Simulation summary

When Pt3SnBi5 (P31m) is calculated with DFT-PBEsol, the bulk modulus is 63 GPa.

We ran DFT-PBEsol on hexagonal Ti$_6$GaSn (P$\bar{6}$m2) and found that its bulk modulus is 126 GPa.